F_N in an amorphous HfO₂/amorphous SiO₂ stack between TiN(001) electrodes with 1.7 excess O per nm², in the electrode's outer plane at interface 1 (with the amorphous HfO2), at a site bonded to 5 Ti, 8.6×10¹³ per cm² / r2SCAN (remark: one site in one model) / length of the F atom's shortest bond, to Ti 2.240 Å / Bader charge of the F atom -0.86 e